compound & space group & case & functional & remark & result \\
\hline
ordered Si$_{0.375}$Ge$_{0.625}$O$_{2}$ & P1 & - & r2SCAN & - & density 3.868 g/cm³; mean distance to the nearest neighbour 1.662 Å; lattice constant a 7.285 Å; lattice constant b 7.344 Å; lattice constant c 7.409 Å; mean distance from Si to its 4 nearest neighbours 1.622 Å \\
CsAu2P & Cmcm & - & MACE-MPA-0+D3(BJ) (machine-learned potential) & - & volume 31.5 Å³ per atom \\
V$_{3}$Ti(101) surface & P4/nmm & thickness t = 8.7 Å & BEEF-vdW & - & work function 3.83 eV \\
Bi$_{7}$La$_{3}$ & Cmmm & - & HSE06 & doubtful: it includes the strain energy of another functional's geometry & energy of formation -0.73 eV per atom \\
CuY$_{3}$O(100) surface & Cmcm & thickness t = 3.6 Å & HSE06 & - & work function 2.86 eV \\
Ni$_{2}$TaP$_{2}$(11$\bar{2}$0) surface & P$\bar{3}$m1 & thickness t = 14.6 Å & HSE06 & doubtful: it includes the strain energy of another functional's geometry & surface energy 1.47 J/m² \\
WSrO$_{4}$ & C2/c & Rh$_{W}$ center, site fraction 1/4 & r2SCAN+rVV10 & - & substitution energy 9.24 eV \\
PtCoSr$_{2}$O$_{6}$ & I4/m & - & LDA & - & net moment 0.28 μB per atom \\
CoTa$_{4}$P & P4/mcc & As$_{P}$ center, site fraction 1/4 & r2SCAN+rVV10 & - & substitution energy 1.06 eV \\
InGa3As2Sb2 & Cm & - & HSE06 & - & computed widest gap near the Fermi level 0.531 eV; computed gap between filled and empty levels 0.531 eV \\
tetragonal KBH$_{4}$(001) surface & - & thickness t = 13.0 Å & HISS & - & electron affinity 0.60 eV \\
InAgMgSe$_{3}$(010) surface & Cm & thickness t = 6.4 Å & r2SCAN & - & ionization potential 5.72 eV \\